Calculated properties

O-site-doped ZnO (P63mc, [I]/([I]+[O]) = 6.25%, N_I = 2.6×10²¹ cm⁻³), periodic dopants in the neutral charge state, lattice vectors of the r2SCAN-relaxed undoped host, spin-orbit effects omitted by TASK on r2SCAN geometries (remark: not checked against measurements) -> E_F − E_C (undoped host with the same number of electrons in jellium) 1.741 eV